Calculated properties

GGA-PBEsol gives a (001) slab of SnTi2 (space group Cmcm) (t_film = 11.1 Å) a surface energy of 1.78 J m⁻². GGA-PBEsol predicts that a film, in (100) orientation, of Ag2GaY8 (thickness: approx. 8 Å, indexing: ordered cell, substitution: Li for outermost Ag) has a DOS near E_F (about ±0.2 eV) of 1.343 states/eV per atom. r²SCAN gives a Cu-for-Mg substitution in Hf2Mg2Ti (space group I4/mmm) (1 of 10 replaced) a DOS near E_F (about ±0.4 eV) of 0.753 states/eV per atom. PET-MAD-S 1.6 (machine-learned potential) gives a neutral interstitial H atom in CaIrSn3 (space group I4mm) (25-atom supercell, elemental reference states) a defect formation energy of 0.22 eV.